- WTcSiP (space group Pmm2), (112) surface: r2SCAN surface energy 2.32 J m⁻²
- Mg2SiB6 (space group P6/mmm): r2SCAN minimum plasma energy over polarizations 5.09 eV, E_p,mid/E_p,max of the three principal plasma energies 1, solar absorption efficiency of a flat surface 37 %, T_vis (daylight, 10 nm thick film) 35 %, Q_LSP (−ε′/ε″) at 633 nm 0.11, reflectance at 633 nm 50 %
- RhSbTe (space group P213): HSE06 computed E_g (direct) 1.00 eV
- SnS (space group Ama2), (010) facet: r²SCAN+rVV10 ionisation energy 4.43 eV; vs lab value: SnS (Pnma): ionisation energy 4.71 eV (single crystal, 300 K, XPS)
- antiperovskite Mg3PN, (100) facet: r2SCAN (remark: may be polar) surface energy 1.47 J m⁻²
- Cu2CdSiTe2Se2 (space group Fmm2): phonons at Γ and the response to a field (r²SCAN+rVV10) static dielectric constant ε_s (AMSET input) 12.2, effective phonon energy for polar optical scattering 20 meV
- diamond-cubic Ge (space group Fd-3m), (111) surface: r2SCAN surface energy 1.35 J m⁻²; vs lab value: surface energy 1.06 J/m² ((111) face, specific surface energy of cleavage plane, near liquid nitrogen temperature)
- LiZrPtIn (space group F-43m): HSE06 average volume per atom 17.1 Å³/atom